SiO2 on Si0.75Ge0.25(001) pseudomorphic to Si, Si dangling bond (backed by two Si and one Ge, a model of the Pb1 centre) near the interface, 1.0 Å into the Si0.75Ge0.25 from interface 1 by HSE06 (remark: one site in one model; this method failed its lab check on Si and SiC) => Fermi level position above the Si0.75Ge0.25 VBM where the stable charge state changes between 0 and -1 0.79 eV